Computed values

DFT-r2SCAN run on amorphous InGaZnO₄ with a low mass density of 5.24 g cm⁻³, In atom (bonded to 5 O; 3.61 Å from the defect) at interstitial H (charge -1; as a hydroxyl; nearest metals Zn at 2.5 Å, In at 2.5 Å, In at 2.6 Å, Zn at 2.6 Å and In at 3.6 Å) (remark: not checked against measurements; a learned potential made the glass; metals trap two of the electrons, and in HSE06 such forms are almost never as stable as charge +1; includes a lasting rearrangement of the glass; without the cell's charged background, about 0.2 eV higher per unit of positive charge; with the core hole its sign may differ) finished: In 1s XPS binding energy shift (initial-state approximation) referenced to the mean of all In sites in the defect-free film = 0.14 eV, initial-state contribution to the In 1s binding energy shift, referenced to the same atom with no defect present = 0.12 eV